An O atom (bonded to 3 In; 3.41 Å from the defect) at interstitial H (charge -1; as H on metal; nearest metals In at 1.8 Å, In at 1.9 Å, Ga at 3.1 Å, Ga at 3.2 Å and Zn at 3.4 Å) in amorphous InGaZnO4 was studied in LAK on r2SCAN geometries (remark: such values missed their lab check; a learned potential made the glass; usually not the lowest form at this charge; includes a lasting rearrangement of the glass), where its ¹⁷O quadrupole coupling constant (C_Q) equals 5.71 MHz.